Computed values

Compound & System & Theory & Result \\
\hline
gaseous V(O)H2⁺ & triplet, rearranged, cation of: dihydridooxovanadium & ωB97X-D3(BJ) & Hirshfeld charge on the V atom 1.00 e; Hirshfeld charge on the O atom -0.21 e; Hirshfeld charge on each H atom 0.11 e; Hirshfeld spin population on the V atom 2.14; Hirshfeld spin population on the O atom -0.19; Hirshfeld spin population on each H atom 0.02 \\
gaseous V(NMe2)4⁺ & singlet, cation of: tetrakis(dimethylamido)vanadium & ωB97X-D3(BJ) & Hirshfeld charge on the V atom 0.50 e; Hirshfeld charge on each dimethylamido ligand 0.13 e \\
gaseous VMe4⁻ & triplet, anion of: tetramethylvanadium & ωB97X-D3(BJ) & Hirshfeld charge on the V atom 0.31 e; Hirshfeld charge on each methyl ligand -0.33 e; Hirshfeld spin population on the V atom 1.91; Hirshfeld spin population on each methyl ligand 0.03 \\
gaseous VOCl⁺ & doublet, cation of: chlorooxovanadium & ωB97X-D3(BJ) & Hirshfeld charge on the V atom 1.11 e; Hirshfeld charge on the O atom -0.13 e; Hirshfeld charge on the Cl atom 0.02 e; Hirshfeld spin population on the V atom 1.06; Hirshfeld spin population on the O atom -0.12; Hirshfeld spin population on the Cl atom 0.06 \\
gaseous VOCl3⁺ & doublet, cation of: trichlorooxovanadium & ωB97X-D3(BJ) & Hirshfeld charge on the V atom 0.60 e; Hirshfeld charge on the O atom -0.12 e; least positive Hirshfeld charge on one Cl atom 0.10 e; most positive Hirshfeld charge on one Cl atom 0.21 e; Hirshfeld spin population on the V atom -0.06; Hirshfeld spin population on the O atom 0.01 \\
gaseous V(OMe)⁻ & quartet, anion of: methoxovanadium & ωB97X-D3(BJ) & Hirshfeld charge on the V atom -0.58 e; Hirshfeld charge on the methoxo ligand -0.41 e; Hirshfeld spin population on the V atom 2.97; Hirshfeld spin population on the methoxo ligand 0.03 \\
gaseous VBr3⁺ & doublet, cation of: vanadium tribromide & ωB97X-D3(BJ) & Hirshfeld charge on the V atom 0.49 e; Hirshfeld charge on each Br atom 0.17 e; Hirshfeld spin population on the V atom 1.18; Hirshfeld spin population on each Br atom -0.06 \\
gaseous V(OMe)4⁻ & triplet, anion of: tetramethoxovanadium & ωB97X-D3(BJ) & Hirshfeld charge on the V atom 0.45 e; Hirshfeld charge on each methoxo ligand -0.36 e; Hirshfeld spin population on the V atom 1.78; Hirshfeld spin population on each methoxo ligand 0.06 \\